DFT results

WC predicts that the orthorhombic NiGe(010) surface (space group Pnma) (5.1 Å thick layer) (remark: doubtful: it includes the strain energy of another functional's geometry) has a specific surface energy of 1.79 J/m2.
DFT (PBE) gives a film, in (001) orientation, of SiO2 (t ≈ 9 Å, outermost O atoms replaced with S) (remark: doubtful) a vertical distance between the top and bottom atoms of 9.563 Å.
DFT (PBEsol) predicts that Zn2SnGeO6 (space group R3) has an effective mass of electrons of 0.19 m₀.
revTPSS predicts that a nitrogen dopant on a carbon site (N_{C}) (next to 1 Al and 3 V) in AlVC2 (space group P63mc) (6.25% N doping) (remark: doubtful) has a net spin magnetization integrated over the cell of 0.193 μ_B and a maximum spin magnetic moment on a single atom of 0.055 μ_B.
r2SCAN meta-GGA predicts that a neutral native indium interstitial (In_{i}) in In3P2Sb (space group P2) (24-atom supercell, elemental reference states) has a defect formation enthalpy ΔH_f of 2.69 eV.
PET-OMat-S (machine-learned potential) predicts that a neutral vacancy on the germanium sublattice (V_{Ge}) (next to 2 Ge and 2 Si) in Ge3Si (space group P-4m2) (germanium-rich, 32 atoms/cell) has a defect formation enthalpy ΔH_f of 2.91 eV.
HSE06@PBE gives KF (space group Fm-3m) a calculated band-gap energy of 8.44 eV. In experiments on it, the band gap is 11.0 eV (rock-salt, approximate).
DFT (PBE) predicts that a fluorine dopant on an oxygen site (F_{O}) (site 1 of 6) in MgI2O6 (space group P21) (8.33% F doping) has a unit-cell parameter a of 5.552 Å, a unit cell dimension b of 5.474 Å, a lattice parameter c of 9.576 Å, a d_avg (doped site to nearest atom) of 1.986 Å and a relative change in volume per atom of 2.455 %.